Calculated properties

| compound | space group | case | theory | result |
|---|---|---|---|---|
| CoPtNi5 | R3m | (11-20) slab, slab thickness = 6.4 Å | GGA-PBEsol | total magnetic moment per atom 0.83 Bohr magnetons per atom |
| InCuHfSe3 | Cmcm | substitutional cadmium on the indium site, site fraction 1/6 | r2SCAN+rVV10 | calculated largest energy gap near the Fermi level 0.267 eV; calculated energy separation between the highest filled and lowest empty states 0.000 eV |
| Ru2CoNi | P-6m2 | (11-20) slab, slab thickness = 3.9 Å | GGA-PBEsol | work function 4.52 eV |
| Ag2CuSbSe4 | I-42m | - | MACE-MPA-0 (machine-learned potential) | lowest q = 0 optical phonon frequency ν_opt (minus sign if imaginary) 43.22 cm⁻¹ |